Simulation summary

We ran PBEsol on the band of the bend of SH bonded to Mo (one mode per cell) at the reacting site after the step O-MoCl4* + H2S → O-MoCl3(SH)* + HCl (earlier: MoCl5 binds at O-H and loses Cl as HCl) on α-cristobalite SiO2(101) with 4.9 single silanols per nm² (1.6 nm² cell) (remark: not checked against measurements; the product may have lower forms) and found that its infrared intensity I_⊥ (per cell, field perpendicular to the surface plane) is 1.5 km/mol.

We ran rev-vdW-DF2 on the band of the bend of GeH bonded to three Ge (16 modes per cell) on Ge(100)-(2×1), with one H on each dimer atom (1.3 nm² cell) (remark: not checked against measurements) and found that its infrared intensity I_⊥ (per cell, field perpendicular to the surface plane) is 2.2 km/mol.

When the band of the bend of OH bonded to Si (mixed with the Si-O stretch of OH bonded to Si; motion of the slab's own bonds; one mode per cell) at the reacting site after the step O-H* + O-MoO2Cl* → (O)2MoO2* + HCl (earlier: MoO2Cl2 binds at O-H and loses Cl as HCl) on Si(100)-(2×1), with one OH and one H on each dimer, and every OH on the same side of the row (1.2 nm² cell) is calculated with PBEsol (remark: not checked against measurements; the product may have lower forms), the infrared intensity I_⊥ (per cell, field perpendicular to the surface plane) is 8.4 km/mol.

When the band of the antisymmetric N-H stretch of NH2 bonded to two Hf (2 modes per cell) at the reacting site before the step N-H* + MoO2Cl2 → N-MoO2Cl* + HCl on aminated monoclinic HfO2(001) with 3.8 bridging NH2 and 3.8 bridging OH per nm² (simulation cell of 1.1 nm²) is calculated with PBEsol (remark: not checked against measurements), the infrared intensity I_⊥ (per cell, field perpendicular to the surface plane) is 3.7 km/mol.

When the band of the bend of IrH bonded to 9 Ir and Si (one mode per cell) at the reacting site after the step SiH2Cl* → SiH2* + Cl* (earlier: SiH2Cl2 dissociates at its bond to Cl) on bare (111)-oriented Ir (simulation cell of 1.0 nm²) is calculated with PBEsol (remark: not checked against measurements; one H had left the Si atom beforehand, which the equation doesn't show; the product may have lower forms), the infrared intensity I_⊥ (per cell, field perpendicular to the surface plane) is 0.0 km/mol.

We ran PBEsol on the band of the rock of CH3 bonded to Si (mixed with the bend of OH bonded to two Al; 4 modes per cell) at the reacting site before the step O-H* + O-SiMe2(NMe2)* → (O)2SiMe2* + HNMe2 (earlier: SiMe2(NMe2)2 binds at O-H and loses NMe2 as HNMe2) on hydroxylated alpha-Al2O3 (0001) carrying 15.3 × 10¹⁴ bridging OH/cm² (simulation cell of 1.4 nm²) (remark: not checked against measurements; rough, from few k-points) and found that its IR intensity per cell summed over both in-plane directions is 930 km/mol.

We ran PBEsol on the band of the bend of CH bonded to two C and Ru (mixed with the skeletal bend at CH bonded to two C and Ru; the 4th highest in wavenumber of 4 such; 6 modes per cell) at the reacting site after the step N-H* + Ru(EtCp)(dmpd) → N-Ru(EtCp)* + Hdmpd (dmpd = 2,4-dimethylpentadienyl) on β-Si3N4(0001) with 6.0 NH2 and 6.0 NH per nm² (1.5 nm² cell) (remark: not checked against measurements; the product may have lower forms) and found that its infrared intensity I_⊥ (per cell, field perpendicular to the surface plane) is 32 km/mol.

We ran PBEsol on the band of the bend of OH bonded to two Zn (mixed with the bend of OH bonded to Ga and In; the lower in wavenumber of 2 such; one mode per cell) at the reacting site after the step O-H* + AlMe3 → O-AlMe2* + CH4 on amorphous InGaZnO4 slab bearing 6.9 OH per square nanometer of surface (simulation cell of 1.2 nm²) (remark: not checked against measurements; one small patch, and a learned potential made the glass; the product may have lower forms) and found that its infrared intensity I_⊥ (per cell, field perpendicular to the surface plane) is 0.1 km/mol.

When the band of the antisymmetric deformation of CH3 bonded to Si (2 modes per cell) at the reacting site before the step F* + SiMe3* → SiMe3F (earlier: SiMe3F dissociates at its bond to F) on bare (110)-oriented Mo (simulation cell of 1.1 nm²) is calculated with r²SCAN+rVV10 (remark: not checked against measurements), the infrared intensity I_⊥ (per cell, field perpendicular to the surface plane) is 0.6 km/mol.